Computed values

Compound	Space group	Case	Theory	ΔE_sub [eV]
Ga6Al2NP7	R3m	Se substituting for P (site 3 of 7), 1 in 21	r²SCAN	0.46